Simulation summary

compound, space group, system, functional, remark, highest Γ-point phonon frequency [cm^-1]
Mo2 Ni1 Ru3, No. 187, -, PET-OMat-S (machine-learned potential), without LO-TO splitting, 237
ordered AlAs0.4Sb0.6, No. 160, -, PET-OMAD-S (machine-learned potential), without LO-TO splitting, 353
Mo1 S6 Sn1 W1, No. 8, +2% axial strain along [010] at fixed cross-section, rVV10, without LO-TO splitting, 390
ordered In0.8Al0.2Sb, No. 160, -, DFT-r2SCAN, without LO-TO splitting, 311